rhombohedral Bi$_{2}$Te$_{3}$, Re atom occupying a Bi lattice site; DD-RSH-CAM (remark: spin-orbit coupling matters here, and is left out; less sure for a partly filled d or f shell; this method missed its lab check); ε(0/+) − E$_{v}$: 0.61 eV; E$_{c}$ − ε(0/+): 0.09 eV
Zn$_{4}$SeS$_{3}$ [P-43m], As atom occupying a Zn lattice site, chemically ordered alloy; HSE06 (remark: the host's gap may be too narrow); ε(0/+) − E$_{v}$: 1.88 eV; E$_{c}$ − ε(0/+): 1.15 eV; ε(-/0) − E$_{v}$: 2.46 eV; E$_{c}$ − ε(-/0): 0.58 eV
baddeleyite (ZrO$_{2}$), vacancy–Ca defect pair ($\mathrm{V_{O}}$–$\mathrm{Ca_{Zr}}$), most stable configuration of each charge state; DD-r2SCAN (remark: not checked against measurements); ε(2-/-) − E$_{v}$: 5.31 eV; pressure coefficient of the (-1/-2) transition level relative to the valence band maximum: 10 meV/GPa; pressure coefficient of the (-1/-2) transition level relative to the conduction band, as depth below the CBM: -8 meV/GPa
ferroelectric orthorhombic HfO$_{2}$, Y–La defect pair ($\mathrm{Y_{Hf}}$–$\mathrm{La_{Hf}}$), most stable configuration of each charge state; r²SCAN (remark: the pair may not be bound; its two charges lie on unlike sites or axes; not checked against measurements); ε(2-/0) − E$_{v}$: 0.28 eV; pressure coefficient of the (0/-2) transition level relative to the valence band maximum: 7 meV/GPa; pressure coefficient of the (0/-2) transition level relative to the conduction band, as depth below the CBM: 4 meV/GPa
bixbyite Dy$_{2}$O$_{3}$, Cu atom occupying a Dy lattice site, Wyckoff 8a site, 6-fold coordinated by O, mean neighbour distance 2.28 Å; r2SCAN with HSE06 band edges (remark: less sure for a partly filled d or f shell; the carriers may be the host's own; a charge may not be stable; the host's gap may be too narrow; this method missed its lab check); ε(+/2+) − E$_{v}$: 0.54 eV; E$_{c}$ − ε(+/2+): 4.91 eV
GaAlSb$_{2}$ [P-4m2], Ca atom occupying a Ga lattice site, chemically ordered alloy; HSE06 (remark: spin-orbit coupling matters here, and is left out; may be too deep; not checked against measurements); ε(-/0) − E$_{v}$: 0.02 eV; E$_{c}$ − ε(-/0): 1.07 eV
an extra Co atom in phosphosilicate glass with one P to eight Si, mean over cells' lowest sites; PBEsol on r2SCAN geometries (remark: not checked against measurements; the glass is a bond-switching model); ε(+/2+) − E$_{v}$: 1.58 eV; ε(0/+) − E$_{v}$: 3.11 eV; ε(-/0) − E$_{v}$: 3.69 eV
rutile SnO$_{2}$ [P4$_{2}$/mnm], H–Zn defect pair ($\mathrm{H_{i}}$–$\mathrm{Zn_{Sn}}$), most stable configuration of each charge state; HSEsol (remark: not checked against measurements); ε(-/0) − E$_{v}$: 0.90 eV; pressure coefficient of the (0/-1) transition level relative to the valence band maximum: -3 meV/GPa; pressure coefficient of the (0/-1) transition level relative to the conduction band, as depth below the CBM: 56 meV/GPa
In$_{3}$AlAs$_{4}$ [P-43m], Au atom occupying an Al lattice site, chemically ordered alloy; HSE06 (remark: spin-orbit coupling matters here, and is left out; less sure for a partly filled d or f shell; a charge may not be stable); ε(2-/-) − E$_{v}$: 0.79 eV; E$_{c}$ − ε(2-/-): 0.25 eV
diamond cubic Si [Fd-3m], Cr–Ga defect pair ($\mathrm{Cr_{i}}$–$\mathrm{Ga_{Si}}$), most stable configuration of each charge state; r²SCAN; ε(0/+) − E$_{v}$: 0.11 eV; pressure coefficient of the (+1/0) transition level relative to the valence band maximum: -1 meV/GPa; pressure coefficient of the (+1/0) transition level relative to the conduction band, as depth below the CBM: -17 meV/GPa
zircon (ZrSiO$_{4}$), Be atom occupying a Si lattice site; r2SCAN with HSE06 band edges + a polaron self-interaction correction (remark: a charge may not be stable; the host's gap may be too narrow; the carriers probably lie mostly on the host's atoms); ε(2-/-) − E$_{v}$: 1.82 eV; E$_{c}$ − ε(2-/-): 4.62 eV
Mg$_{3}$CdTe$_{4}$ [P-43m], Bi atom occupying a Te lattice site, chemically ordered alloy; G0W0@r2SCAN + r2SCAN+rVV10 relaxation energies (remark: spin-orbit coupling matters here, and is left out; the host's gap may be too narrow; not converged with the cell's size; not checked against measurements); ε(-/0) − E$_{v}$: 1.47 eV
4H-SiC [P63mc], Mg on Si's site next to O on C's site, in its lowest form at each charge; HSE06 (remark: not checked against measurements); ε(0/+) − E$_{v}$: 0.36 eV; pressure coefficient of the (+1/0) transition level relative to the valence band maximum: 0 meV/GPa; pressure coefficient of the (+1/0) transition level relative to the conduction band, as depth below the CBM: 2 meV/GPa
rhombohedral MoS$_{2}$, K interstitial defect; DD-RSH-CAM (remark: a lower state may be missing; a less sure level; may be too deep; this method missed its lab check); ε(0/+) − E$_{v}$: 1.22 eV; E$_{c}$ − ε(0/+): 0.10 eV
in-layer H interstitial defect in free-standing ML 1T-PtS$_{2}$; r2SCAN+rVV10 + SOC (remark: the same atoms are lower as another defect; such values missed their lab check); ε(-/0) − E$_{v}$: 1.37 eV; E$_{c}$ − ε(-/0): 0.64 eV; position of the 0/-1 defect transition level relative to E$_{vac}$: -5.23 eV
ZnInGaO$_{4}$ [R3m], La atom occupying a Ga lattice site; DD-RSH-CAM (remark: less sure for a partly filled d or f shell; the carriers may be the host's own; a charge may not be stable; the host's gap may be too wide); ε(+/2+) − E$_{v}$: 0.99 eV; E$_{c}$ − ε(+/2+): 3.50 eV